According to HSE06+D3(BJ), H_i near the a-HfO₂/1L-MoS₂ interface (0.3 Å into the monolayer MoS2 from interface 1, bonded to 1 O at charge +1, bonded to 1 Hf at charge -1) (remark: one site in one model; shallow levels aren't counted) has a q (stable for all E_F in the 1L-MoS₂ gap) of 1 e. At the TASK level, an O-Al2 dangling bond near the amorphous-Al₂O₃/monolayer-MoS₂ heterointerface (at a depth of 0.9 Å in amorphous Al₂O₃ from interface 2) (remark: one site in one model; shallow levels aren't counted; a metastable neutral radical may be missing) shows a q (stable for all E_F in the 1L-MoS₂ gap) of -1 e.